When Cd1 In2 S6 Zr1 [I41md] is calculated with r2SCAN+rVV10, the energy of formation is -1.06 eV/atom.

We ran r²SCAN on Ba1 Ge1 Hf1 O6 Sr1 [F-43m] and found that its net moment is 0.00 μB/atom.

When perovskite SrBiO3 is calculated with G₀W₀@r2SCAN (with r2SCAN's spin-orbit coupling added), the theoretical least direct gap by G0W0 with spin-orbit coupling is 2.04 eV and the theoretical excess of the least direct gap over the band gap by G0W0 with spin-orbit coupling is 0.83 eV.

When Ba1 O6 Pd1 Sr1 Ti1 [F-43m] is calculated with r2SCAN+rVV10, the bulk modulus is 181 GPa.

When Al1 Cu1 S4 Zn2 [P-42m] is calculated with HSE, the theoretical band gap is 2.79 eV.

When Al1 Ga2 S4 [P-3m1] is calculated with r2SCAN+rVV10, the bulk modulus is 41 GPa.

When Ga1 O6 Sb1 Sr2 [I4/m] is calculated with r2SCAN+rVV10, the energy of formation is -2.55 eV/atom.

When a (311)-oriented surface of Co1 Si2 Tc1 Th1 [Cccm] is calculated with r²SCAN, the work function is 3.95 eV.

We ran r2SCAN+rVV10 on Ag1 Ba1 Lu1 Te3 [Cmcm] and found that its bulk modulus is 42 GPa.

We ran r²SCAN on a (105)-oriented surface of Fe2 Si2 Y1 [I4/mmm] and found that its work function is 3.70 eV.

When a (100)-oriented surface of Ag2 Se3 Si1 [Cmc21] is calculated with r2SCAN+rVV10, the surface energy is 0.23 J/m2.

When Ba2 Ca1 Zn2 [I4/mmm] is calculated with r²SCAN (remark: the magnetic order is undecided), the net moment is 0.04 μB/atom.

When Ca5 Cd3 O8 [R-3m] is calculated with HSE, the theoretical band gap is 3.79 eV.

We ran r2SCAN+rVV10 on KLa3In2Te3 [P3m1] and found that its bulk modulus is 40 GPa.

We ran HSE on double perovskite La2MgGeO6 and found that its theoretical least direct gap is 6.12 eV and its theoretical band gap with spin-orbit coupling is 6.00 eV.

We ran r2SCAN+rVV10 on Pb1 Te3 W1 [Pnma] and found that its net moment is 0.00 μB/atom.

We ran r²SCAN on a (112)-oriented surface of Ca1 O6 Sr1 Ta1 Y1 [P-1] and found that its surface energy is 1.28 J/m2.

We ran r²SCAN on Ti4GeO10 [I41/a] and found that its volume is 11.2 Å³/atom.

We ran r2SCAN+rVV10 on dimorphite (As4S3) and found that its energy of formation is -0.12 eV/atom.

We ran derived from HSE06, and from the study of doping limits (r2SCAN, against HSE06's band edges) on P2 Se4 Si2 Zn3 [I-42d] and found that its span between the two doping limits is 1.39 eV.

We ran an estimate of Ce³⁺'s light (r2SCAN+U ΔSCF and a learned potential's force constants) on Ca3Si2O7 [P21/c] and found that its estimated Stokes shift of Ce³⁺ is 0.51 eV and its estimated width of each of Ce³⁺'s two emission bands at 300 K is 298 meV.

When K2 O6 Si2 Sr1 [C2/m] is calculated with r²SCAN, the energy of formation is -2.81 eV/atom.

When Ag1 B3 O5 [Pna21] is calculated with r²SCAN, the volume is 10.2 Å³/atom.

When B2 O6 Sn1 Zr1 [R-3] is calculated with r²SCAN, the volume is 12.2 Å³/atom.

We ran r²SCAN on KLaVO4 [P4/nmm] and found that its volume is 13.8 Å³/atom.

When neutral V_Ag in Ag5 Cd4 Cu1 In10 Li4 S24 [P1] (Ag-rich limit) is calculated with r2SCAN+rVV10, the defect formation energy is 1.06 eV.

We ran r²SCAN on a (0001)-oriented surface of Au1 C1 Ta1 V1 [P-3m1] and found that its surface energy is 0.92 J/m2.

We ran r²SCAN on Ag24 F48 Gd1 In1 Rh6 [P-1] (remark: the magnetic order is undecided) and found that its net moment is 0.09 μB/atom.

We ran r²SCAN on a (001)-oriented surface of N39 Nd4 Ti26 [C2/m] and found that its surface energy is 1.11 J/m2.

When K2ZnZrSe4 [Cm] (elements: metals) is calculated with r2SCAN+rVV10, the energy of the cheapest swap of two unlike atoms is 1.75 eV.

In the lab, ScTe (hexagonal, P63/mmc) shows a density of 5.65 g/cm³ (298 K). We ran r2SCAN+rVV10 on ScTe [P4/nmm] and found that its density is 5.71 g/cm³, its energy above competing phases is 59 meV/atom, its cohesive energy is 4.66 eV/atom and its states at Fermi level is 0.61 per eV per atom.

We ran HSE on As2 Mo1 Te2 [P3m1] and found that its theoretical least direct gap is 1.42 eV and its theoretical band gap with spin-orbit coupling is 0.82 eV.